TaMoCo5Ni in P4/mmm / r2SCAN-L / net spin moment: 0.2 μ_B/atom
CrAl2 in Pnma, spins alternating (010) planes / SOGGA / net spin moment: 0.0 μ_B/atom
FeNb2TeS5 in Cm / DFT-HSE06 / net spin moment: 0.3 μ_B/atom
MnCo2Al4 in R-3m / DFT (LDA) / net spin moment: 0.4 μ_B/atom
AuCu3-type PuAl3 / DFT-HSE06 (remark: not the ground state; doubtful) / net spin moment: 1.3 μ_B/atom
ZrCo4Cu in F-43m, parallel spin alignment / DFT (LDA) / net spin moment: 0.5 μ_B/atom
LuCo in R-3m / SCAN / net spin moment: 0.5 μ_B/atom
MnCu2 in Cmcm / DFT-PBEsol / net spin moment: 1.2 μ_B/atom
CeGa in Cmcm / LDA+SOC / net spin moment: 0.3 μ_B/atom
CrPt6As in P4/mmm / optB88-vdW / net spin moment: 0.5 μ_B/atom
CrSeBr in C2/m, parallel spin alignment / r2SCAN+rVV10 / net spin moment: 1.0 μ_B/atom
Zr2Fe8SiGe3 in Amm2, ferromagnetic (100) planes stacked antiferromagnetically / DFT-r2SCAN / net spin moment: 0.0 μ_B/atom
EuPd6Bi in Cmmm / DFT-r2SCAN / net spin moment: 0.8 μ_B/atom
Ca2OsBiO6 in R-3, (0001) plane strained biaxially by -1% / DFT-PBEsol / net spin moment: 0.3 μ_B/atom
CoCu3 in Pm-3m / DFT-PBEsol / net spin moment: 0.3 μ_B/atom
Sr2LuFeO6 in Fm-3m, (001) plane strained biaxially by +1% / DFT-PBEsol (remark: not the ground state) / net spin moment: 0.3 μ_B/atom